Hf$_2$Si [I4/mcm], [110] axis strained uniaxially by +2% | AM05 | DOS within ~0.2 eV of E$_F$: 0.398 states/eV per atom | strain energy: 5.244 meV atom⁻¹ | tension-positive uniaxial stress: 4.614 GPa
orthorhombic Ti$_3$Sn | LDA | DOS within ~0.2 eV of E$_F$: 0.987 states/eV per atom
Mg$_6$AgSn [P4/mmm] | PBEsol (remark: doubtful) | DOS within ~0.2 eV of E$_F$: 0.351 states/eV per atom
Ta [Im-3m], -1.2% uniaxial strain along [111] | HISS+SOC | DOS within ~0.2 eV of E$_F$: 1.018 states/eV per atom | average band velocity magnitude at E$_F$: 6.951 10⁵ m/s | strain energy: 2.076 meV atom⁻¹ | tension-positive uniaxial stress: -3.282 GPa